| Crystal | Space group | Functional | ρph(300 K) × density [μΩ cm g/cm³] |
|---|---|---|---|
| Sn3 Ti5 | P63/mcm | derived from the Boltzmann equation for a metal (on r2SCAN's electron-phonon coupling, with PBEsol's spin-orbit correction) | 620.3 |